Computed values

Lu2Sr3O6 in C2/m / r2SCAN / computed band gap: 4.20 eV